Calculated properties

Task: estimate the r²SCAN+rVV10 result for a free-standing (111) film of 5 cation layers cut from polar orthorhombic (Pca21) ZrO2 (polar axis c, with 1 × (O added as a peroxide) on each face per 46 Å² cell) (remark: not checked against measurements; it may have no barrier to the lower form; only metastable; the k-mesh can miss a band edge).
Answer: electron affinity (from the bulk band edge, polarization's positive face) 2.15 eV and electron affinity (from the bulk band edge, polarization's negative face) 4.01 eV

Q: What does HSE06 on r²SCAN+rVV10 geometries give for a vacuum-separated HfO2 (010) slab containing 6 cation planes and constructed from the non-centrosymmetric orthorhombic structure (space group Pca2_1) (polar c axis, 1×2 supercell, clean surfaces) (remark: not checked against measurements; the k-mesh can miss a band edge)?
A: The electron affinity (from the bulk band edge, mean of both faces) is 2.43 eV.

Task: estimate the one-shot HSE06 on r²SCAN+rVV10 orbitals and geometries result for a vacuum-separated Hf0.5Zr0.5O2 (110) slab containing 8 cation planes and constructed from the non-centrosymmetric orthorhombic structure (space group Pca2_1) (spontaneous polarization along c, Hf/Zr/Hf/Zr plane sequence, top and bottom surfaces each with 3 HCl added per 37 Å²) (remark: not checked against measurements; sensitive to the arrangement of H; the k-mesh can miss a band edge).
Answer: electron affinity (from the bulk band edge, mean of both faces) 3.60 eV